Computed values

* AlN, Y–Ge complex (Y_Al–Ge_Al), charge 0, spin 1/2, about C1 symmetry, nucleus: N with 3 Al at 1.87 to 1.91 Å and 1 Ge at 1.96 Å, 1.96 Å from the atom with the most spin: HSE (remark: this charge is never the stable one) PAW-sphere p spin population of the atom 0.059 electrons
* theta-Al₂O₃ (space group C2/m), N–F complex (N_O–F_O), charge +1, spin 1/2, on the O site with 3 Al at a mean 1.83 Å and the O site with 3 Al at a mean 1.79 Å, about C1 symmetry, nucleus: N with 3 Al at 1.83 to 1.88 Å, part of the defect and with the most spin: HSE PAW-sphere p spin population of the atom 0.547 electrons
* monoclinic HfO₂ (space group P2₁/c), Ti–Si complex (Ti_Hf–Si_Hf), charge +1, spin 1/2, about C1 symmetry, nucleus: O with 3 Hf at 2.06 to 2.16 Å, 2.57 Å from the atom with the most spin: HSE (remark: a lower, rearranged state exists) PAW-sphere p spin population of the atom 0.010 electrons